1. aminated monoclinic HfO2(001) bearing 3.8 μ-NH2 and 3.8 μ-OH per nm², band of the Hf-N stretch of NH2 bonded to two Hf (one mode per cell) at the reacting site after the step N-H* + MoO2Cl2 → N-MoO2Cl* + HCl, 1.1 nm² surface cell: rev-vdW-DF2 (remark: not checked against measurements; the product may have lower forms; less sure, as it couples to atoms that were held) infrared intensity I⊥ (per cell, field perpendicular to the surface plane) 0.9 km/mol
2. a single Fe adatom on Au(111): transition-state theory on r2SCAN+rVV10 (remark: this method missed its lab check on barriers; only a scale, as the barrier is under 3 kT) adatom hop rate per path along the easy diffusion direction at 250 °C 2.1e+11 s⁻¹, adatom hop rate per path along the easy diffusion direction at 400 °C 3.8e+11 s⁻¹
3. AlP:Ge (F-43m, N_Ge = 3.8×10²⁰ cm⁻³, 1.56% of P sites), without spin-orbit coupling, r2SCAN cell size and shape kept as before doping, periodically spaced neutral dopants, local point group 3m: DFT-r2SCAN (remark: not checked against measurements; another form is close in energy, and other methods may prefer it; the valence band edge is ill-defined) dopant-induced shift ΔE of the lowest-lying sublevel of the majority-spin valence-band edge -0.180 eV, spectral weight of the lowest level of the split valence band edge (majority spin) 10 %, shift due to doping of the second-lowest majority-spin level arising from the splitting of the valence band maximum (VBM) -0.128 eV, VBM spectral weight in the second lowest of its split levels (majority spin) 35 %, ΔE of the third-lowest VBM-derived level on doping, majority spin 0.131 eV, spectral weight of the third-lowest component of the split valence band edge, spin majority 23 %
4. RuOF4* → RuF4* + O* on Ru(0001) precovered with 11.8 F/nm², supercell area of 1.02 nm²: rev-vdW-DF2 (remark: this method missed its lab check on clean surfaces' barriers; it binds differently on the clean surface) ΔETS relative to the clean surface (gas-phase reference for both) 5.48 eV
5. gaseous Mo(CH3O)3Cl2: ωB97M-V//ωB97X-D3(BJ) lowest-energy spin multiplicity 2
6. a-InGaZnO (In:Ga:Zn = 1:3:6), Zn atom (bonded to 4 O; to 5 O without the defect; 3.91 Å from the defect) at two interstitial H from a split H2 (charge 0; as one H on metal and a hydroxyl; the metals nearest to either H are Zn at 1.7 Å, Zn at 1.8 Å, Ga at 2.3 Å, Zn at 2.5 Å and In at 2.7 Å): HSE06 on r2SCAN geometries (remark: such values missed their lab check; a learned potential made the glass) nuclear quadrupole coupling constant C_Q of ⁶⁷Zn 47.6 MHz
7. second transition state (TS2) in the mechanism by which HF cleaves the W–O bond of WO2(OH)-OWO2OH (a cluster representing WO3) in water, 6 further explicit waters, etchant at 1 mol/L, a path on which the metal first binds the new group; at this point: H transfer: B3LYP-D4/C-PCM W–O distance to the leaving group 2.158 Å, imaginary frequency magnitude 659 cm^-1
8. the aqueous cleavage of the In-P bond of In(OH)2(H2O)-PH2 (a cluster model of InP) by HBr, 3 further explicit waters, etchant at 1 mol/L, its parts already together, a path on which the metal first binds the new group: PBE0-D3(BJ)/SMD//B3LYP-D4 (remark: this method missed its lab check; in ωB97M-V/SMD it lies below a neighboring minimum, so is no barrier from that side; includes the metal's uptake of water; the metal may hold too few waters) ΔG‡ for In-P bond cleavage via TS3 measured from the separated reactants at 25 °C -20.2 kJ mol⁻¹
9. zirconium carbide (ZrC) (Fm-3m, no. 225), Zn substitutional on C: DFT-r2SCAN partial charge on zinc from Bader analysis -0.76 e, local magnetic moment on Zn 0 μ_B, relaxation volume 11.5 Å3, d_min(Zn-Zr) 2.56 Å
10. GaN(10-10)-supported Fe_3 cluster (bare support), most stable isomer not lying flat on the surface: r2SCAN+rVV10 smallest Fe-Fe separation within the cluster 2.31 Å, min. distance to a surface nitrogen atom 1.93 Å, cluster charge by Bader (QTAIM) partitioning 0.76 e, ms of the cluster (Hirshfeld, net) 10.0 μ_B, adhesion energy from a single-point free-cluster reference at the supported geometry (positive if bound) 4.61 eV
11. hafnium zirconium oxide (HfZrO4) (Pc, no. 7), complex formed by a W substitutional on Hf and a vacant Zr site, polar orthorhombic phase, Hf and Zr in alternate (001) planes, charge -3, spin 1/2, about C1 symmetry, nucleus: Zr with 7 O at 2.03 to 2.26 Å, 3.75 Å from the atom with the most spin: r2SCAN on HSE06 geometries integrated spin magnetization in the atom's Voronoi volume 0.011 electrons
12. (110)-oriented tungsten with 7.1 × 10¹⁴ fluorine atoms/cm² added to its bare surface, recoil ejection of W from the surface, kick along the outward normal to W, 10 W-W and 2 W-F bonds to the surface, 1.55 Å below the highest atom, 0.85 nm² cell at 0 K: r2SCAN molecular dynamics (remark: this method missed its lab check on differences between elements' cohesive energies; the free atom's calculated spin isn't the real one's; it probably has to squeeze past another atom; from the kinematics of one elastic head-on hit from behind, so not a sputtering threshold) minimum He ion energy needed to transfer the threshold recoil energy 140 eV, minimum Ne ion energy needed to transfer the threshold recoil energy 32.7 eV, minimum Ar ion energy needed to transfer the threshold recoil energy 19.9 eV, minimum Kr ion energy needed to transfer the threshold recoil energy 13.6 eV, minimum Xe ion energy needed to transfer the threshold recoil energy 12.0 eV, threshold incident electron energy Eth for knock-on ejection 612 keV
13. a-SiO2 terminated by OSi(CH3)3 (2.1 nm⁻²) and OH (2.1 nm⁻²), Cl atom (bonded to Si of the surface) of reacted BCl3 (split into CH3BCl2 (with CH3 from the slab, with no bond to the surface) and Cl (on Si)), at a coverage of 0.69/nm²: HSE06 ΔSCF on r2SCAN+rVV10 geometries (remark: not checked against measurements; one small patch, and a learned potential made the glass; the surface is metastable, as it has a lower form; other products may be lower) Cl 2p3/2 core-electron binding energy shift (ΔCEBE) relative to Cl bound to B in an isolated BCl3 molecule -2.34 eV
14. 2H-WSe2, complex formed by an O substitutional on Se and a P substitutional on Se, 2H polytype, at the measured lattice, charge 0, C1 symmetry, local vibrational mode: the highest of 7: DFT-r2SCAN proportion of the vibrational mode's kinetic energy localised on the oxygen of the defect 0.94, tilt of the defect O atom's oscillation direction away from the c-axis 7 deg
15. amorphous La2O3, reaction La-O + H2 → La-H + H-O of one molecule with one La-O bond, at one 2.39 Å bond picked for a low transition state and for a low product, with the attacked La bonded to 6 O, and the leaving O to 3 La at angles of 105° and 106° to the bond: r2SCAN+rVV10 (remark: barely checked against measurements; a learned potential made the glass; probably about 0.2 eV too low, to judge by coupled cluster on molecules; the search is unsure in glasses with a metal; the attacked bond doesn't fully break) E(TS) − E(free molecule) − E(empty glass) 0.21 eV, reaction barrier measured from the molecule's most stable state beside the bond 0.12 eV
16. 2H-AlN, W substitutional on Al, charge -1, spin 2, about Cs symmetry, nucleus: W with 4 N at 2.03 to 2.17 Å, part of the defect and with the most spin: DFT-HSE06 (remark: transition-metal guests' couplings missed their lab check; sensitive to the k-mesh; much of the isotropic part may be the PAW potential's error; the PAW potential made test molecules' isotropic parts too large; the orbital term is left out, and may be large; the isotropic part lacks core polarization; in a test radical the isotropic part was over 25% off the all-electron value) ¹⁸³W A-tensor principal component with the smallest absolute value -1.81 MHz, tungsten-183 principal hyperfine parameter (middle by magnitude) -13.2 MHz, largest-magnitude principal value of the ¹⁸³W hyperfine tensor -39.8 MHz
17. a-InGaZnO (In:Ga:Zn = 1:4:1), O atom (bonded to 3 Ga and 1 Zn at 1.88 to 2.15 Å), defect-free, melt-quenched sample 8: DFT-r2SCAN (remark: such values missed their lab check; a learned potential made the glass) nuclear quadrupole coupling constant C_Q of ¹⁷O -3.83 MHz, asymmetry ηQ of the quadrupole coupling tensor 0.46
18. ZrO2 (P21/c), baddeleyite structure, axes a < b < c, β = 99°, in tension along [001], other stresses relaxed: DFT-PBEsol tensile stress (true) at 9.7% extension 18.0 GPa
19. aqueous Ge(OGeH3)2(OH)-OGeH3, before any attack on the bond shown by the dash: B3LYP-D4/C-PCM Ge–O distance to the leaving group 1.760 Å
20. (Ge, Sn) co-doped monoclinic ZrO2 (P21/c) with 6.25% Ge and 6.25% Sn on the cation sites, zero stress, one Zr28Ge2Sn2O64 special quasirandom structure (SQS): r2SCAN+rVV10 mean Ge charge state from Bader partitioning, positive for electron loss 2.51 e, mean Zr charge state from Bader partitioning, positive for electron loss 2.68 e, mean Sn charge state from Bader partitioning, positive for electron loss 2.61 e, mean O charge state from Bader partitioning, positive for electron loss -1.33 e
21. single Cl-for-O substitution in an amorphous oxide with cation composition In:Ga:Zn = 3:2:1: DFT-HSE06 (remark: a learned potential made the glass; not checked against measurements; some of the neutral vacancies are shallow in r2SCAN, and may ionise in a larger cell) standard deviation over sites of the Fermi level, counted upwards from the conduction band minimum, at which the ion takes two electrons and parts into a neutral O vacancy and a distant ion (charge +1) 0.30 eV
22. zinc-blende GaAs, complex formed by antisite Ga on the As sublattice and a Te substitutional on As, charge 0, spin 1/2, about Cs symmetry, nucleus: Ga with 4 As at 2.46 Å, 6.18 Å from the atom with the most spin: r2SCAN on HSE06 geometries (remark: the isotropic part lacks core polarization; in a test radical the isotropic part was over 25% off the all-electron value) isotropic hf interaction constant a of ⁶⁹Ga 42.4 MHz, b(⁶⁹Ga) (axial hf term, A∥ = a + 2b) 7.62 MHz
23. molybdenum silicide (MoSi2) (I4/mmm, no. 139), cleavage fracture on a (001) plane decorated with Mn_Mo substitutional defects, C11b structure, 2.44 Mn per nm² or 1 per 4 primitive cells of the plane, charge-neutral cell, cleaved between atomic planes 1.33 Å apart, Si-terminated on both sides: DFT-r2SCAN tensile stress across the cleavage plane when rigidly opened by 2.2 Å 5.00 GPa
24. a shorted capacitor of wurtzite AlN (0001) between Pt(111) electrodes, 8 cation planes thick, fcc Pt strained to fit the film, single domain, with 1/3 O added for each outermost cation at its top interface, polarized away from the top interface: r2SCAN+rVV10 (remark: not checked against measurements; an electrode reconstructed; an interface reacted) out-of-plane electric field E_film (negative if opposed to the polarization P) 0.8 MV/cm
25. bare Ge(100), with buckled dimers (p(2×2)), band of the antisymmetric C-H stretch of CH3 bonded to N (the higher in wavenumber of 2 such; 6 modes per cell) at the reacting site after the step Hf(NEtMe)4 → Hf(NEtMe)3* + NEtMe*, 1.3 nm² cell: DFT-PBEsol (remark: another conformer than in r2SCAN+rVV10; the product may have lower forms) intensity-weighted mean harmonic frequency 2974 cm^-1
26. single interstitial W atom in a-GeS2, charge 0 e, most stable site in each amorphous cell, cell-averaged: DFT-r2SCAN (remark: a learned potential made the glass; the guest binds to a flaw of the glass in some cells) Bader partial charge of tungsten 1.81 e, net spin moment 0.0 μ_B
27. germanium adatom on palladium (111): RPBE (remark: the same calculation in r2SCAN+rVV10 missed its lab check on barriers; the slab's magnetism may be an artefact) surface migration energy by the hopping mechanism, easiest direction 0.198 eV
28. gallium aluminum arsenide (Ga7AlAs8) (F-43m, no. 216), K substitutional on Al, chemically ordered alloy: DFT-HSE06 shortest K–As separation, defect charge 0 2.82 Å, magnitude of the K displacement from its lattice site for defect charge 0 1.10 Å, shortest K–As separation, defect charge -1 2.80 Å, magnitude of the K displacement from its lattice site for defect charge -1 1.02 Å, shortest K–As separation, defect charge -2 2.87 Å, magnitude of the K displacement from its lattice site for defect charge -2 0.98 Å
29. hafnon (HfSiO4), Mn substitutional on Hf, charge 0, spin 3/2, about C2v symmetry, nucleus: O with 1 Si at 1.60 Å and 1 Hf at 2.00 Å, 2.81 Å from the atom with the most spin, mean of 2 alike: DFT-HSE06 isotropic part of the ¹⁷O hyperfine tensor -1.58 MHz, anisotropic ¹⁷O hyperfine coupling constant b (A∥ = a + 2b) -1.18 MHz, e²qQ/h for ¹⁷O -3.53 MHz, asymmetry of the EFG tensor 0.12, integrated spin magnetization in the atom's Voronoi volume 0.013 electrons, s-projected spin magnetization within the atom's PAW sphere 0.001 electrons
30. monoclinic Ga2O3, complex formed by a Fe substitutional on Ga and a S substitutional on O, charge: +2 e, spin: 5/2, sites: O (CN = 3, mean d(O–Ga) = 1.91 Å) and Ga (CN = 6, mean d(Ga–O) = 2.00 Å), approx. symmetry: C1: DD-PBE0 on HSE06 geometries integrated spin density summed over all Fe sites 4.27 electrons, integrated spin density summed over all Ga sites 0.03 electrons, integrated spin density summed over all O sites 0.65 electrons, integrated spin density summed over all S sites 0.05 electrons
31. bare NiAl(110), ordered monolayer of the amine C18H39N (R-NH2 → RNH2*, R = octadecyl), 3.46 molecules per nm², 2 per cell: r2SCAN+rVV10 on rev-vdW-DF2 geometries (remark: not checked against measurements) energy of reaction per attached molecule starting from the unfunctionalised substrate and the gas (negative if downhill) -2.29 eV, substrate work function before coating 4.88 eV
32. Ti(C6H6)2* → Ti(C6H6)* + C6H6* step on Si-terminated C54 TiSi2(111) at an Cl pre-coverage of 8.8 nm⁻², supercell area of 1.82 nm²: rev-vdW-DF2 (remark: this method missed its lab check on clean surfaces' barriers; the surface itself rearranges; an adsorbed state may be short-lived; the layer has a lower arrangement that the search missed; the barrier may be far too high, as the path may not begin at the reactant's lowest pose; the layer rearranges into a higher form than its reference, and a lower one may exist; may include a further rebuilding of the surface; DFT didn't follow the whole path) barrier height from the adsorbed reactant to the transition state 0.44 eV